## ErPtSi [Pnma]
r2SCAN results
C11: 214 GPa
C12: 81.4 GPa
C13: 95.1 GPa
C22: 266 GPa
C23: 136 GPa
C33: 240 GPa

## NpMn2Si2 [I4/mmm]
r2SCAN results
C11: 161 GPa
C12: 48.5 GPa
C13: 44.7 GPa
C33: 180 GPa
C44: 91.7 GPa
C66: 88.4 GPa

## Ba2Sr(BO3)2 [C2/m]
r2SCAN results
C44: 21.2 GPa
C55: 37.8 GPa
C66: 34.9 GPa
C15: 25.4 GPa
C25: -2.6 GPa
C35: -4.5 GPa

## Ba2IrO4 [I4/mmm]
r2SCAN results
C11: 223 GPa
C12: 115 GPa
C13: 63.6 GPa
C33: 203 GPa
C44: 43.1 GPa
C66: 61.0 GPa

## Rb2KYF6 [P21/c]
r2SCAN results
C46: -2.0 GPa

## ZrNi6Si4 [P-6m2]
r2SCAN results
C11: 303 GPa
C12: 159 GPa
C13: 147 GPa
C33: 326 GPa
C44: 99.6 GPa

## HgC2NH2I2 [P-1]
r2SCAN+rVV10 results
C45: 1.2 GPa
C46: -0.3 GPa
C56: 2.8 GPa

## B2 LuPd
r2SCAN results
C11: 162 GPa
C12: 84.4 GPa
C44: 40.0 GPa